calcium orthostannate (space group Pbam)
functional: DFT-HSE06
calculated bandgap: 4.50 eV
expt.: band gap = 5.05 eV

Ca4As2S (space group I-42d)
functional: GW (G₀W₀@HSE06)
calculated bandgap: 2.97 eV